Crystal	Symmetry	Case	Theory	Remark	Result
Ti2Pt2NiCuAl2	P-4m2	-3% uniaxial strain along [001]	MACE-MPA-0 (machine-learned potential)	-	total energy per atom referenced to zero strain 1.221 meV/atom; applied uniaxial stress (σ > 0 for tension) -1.119 GPa
cubic BN	F4̄3m, No. 216	-1.5% uniaxial strain along [111], other dimensions held	DFT (LDA)	-	total energy per atom referenced to zero strain 4.767 meV/atom; applied uniaxial stress (σ > 0 for tension) -16.36 GPa
rhombohedral SnSi₇	R3m, No. 160	-2% biaxial strain in the (0001) plane	PET-MAD-S 1.6 (machine-learned potential)	-	total energy per atom referenced to zero strain 9.818 meV/atom; average of the two in-plane principal stresses (tension taken as positive) -3.717 GPa
tetragonal In₃AgSb₂Te₂	P4̄m2, No. 115	+3% biaxial strain in the (001) plane, other dimensions held	PET-OMAD-S+D3(BJ) (machine-learned potential)	-	total energy per atom referenced to zero strain 16.64 meV/atom; average of the two in-plane principal stresses (tension taken as positive) 2.643 GPa
tetragonal RbFr₂H₃	I4/mmm, No. 139	-1% biaxial strain in the (100) plane	DFT-PBEsol	-	total energy per atom referenced to zero strain 0.420 meV/atom; average of the two in-plane principal stresses (tension taken as positive) -0.232 GPa
WMo2Se2Te4	P3m1	-1% biaxial strain in the (0001) plane	r²SCAN+rVV10	-	total energy per atom referenced to zero strain 2.768 meV/atom; average of the two in-plane principal stresses (tension taken as positive) -1.826 GPa
monoclinic Y₂MgF₈	C2/m, No. 12	+3% uniaxial strain along [010], other dimensions held	DFT (LDA)	-	total energy per atom referenced to zero strain 7.627 meV/atom; applied uniaxial stress (σ > 0 for tension) 6.440 GPa
tetragonal V₂ScYO₈	I4̄, No. 82	-0.75% biaxial strain in the (001) plane	DFT-r2SCAN	-	total energy per atom referenced to zero strain 1.224 meV/atom; average of the two in-plane principal stresses (tension taken as positive) -2.394 GPa
PtN2O2	R-3m	+3% biaxial strain in the (0001) plane	MACE-MPA-0+D3(BJ) (machine-learned potential)	doubtful: it relaxed to a cell whose proportions differ from the given one's by over 8%	total energy per atom referenced to zero strain 18.59 meV/atom; average of the two in-plane principal stresses (tension taken as positive) 6.104 GPa
InGaZnO4	R3m	-3% biaxial strain in the (11-20) plane, other dimensions held	DFT-r2SCAN	-	total energy per atom referenced to zero strain 28.75 meV/atom; average of the two in-plane principal stresses (tension taken as positive) -13.62 GPa
chalcopyrite ZnSnN2	I-42d	+2% uniaxial strain along [001], other dimensions held	DFT-r2SCAN	-	total energy per atom referenced to zero strain 3.441 meV/atom; applied uniaxial stress (σ > 0 for tension) 4.240 GPa
monoclinic AgYSe₂	C2/m, No. 12	+1% biaxial strain in the (010) plane	SevenNet-l3i5 (machine-learned potential)	-	total energy per atom referenced to zero strain 1.148 meV/atom; average of the two in-plane principal stresses (tension taken as positive) 0.679 GPa
Cd5SSeTe3	R3m	+1.6% uniaxial strain along [0001], other dimensions held	PET-OMAD-S (machine-learned potential)	-	total energy per atom referenced to zero strain 1.834 meV/atom; applied uniaxial stress (σ > 0 for tension) 1.176 GPa
Li2Nb2Se3S	P3m1	-1.5% uniaxial strain along [11-20]	DFT-PBEsol	-	total energy per atom referenced to zero strain 1.901 meV/atom; applied uniaxial stress (σ > 0 for tension) -2.411 GPa
monoclinic Cd₂Sn₂As₂BiSb	C2, No. 5	-1.2% uniaxial strain along [100]	PBE0	-	total energy per atom referenced to zero strain 0.838 meV/atom; applied uniaxial stress (σ > 0 for tension) -0.730 GPa
Cd4ZnSTe4	R3m	-1.5% biaxial strain in the (11-20) plane	Stillinger-Weber (force field)	-	total energy per atom referenced to zero strain 3.844 meV/atom; average of the two in-plane principal stresses (tension taken as positive) -1.350 GPa